First-principles data

crystal & symmetry & theory & volume [Å³/atom] \\
\hline
Ca$_{16}$Mg$_{12}$Al & Cm & r2SCAN & 32.3 \\
NaVF$_{6}$ & C2/m & r2SCAN & 15.6 \\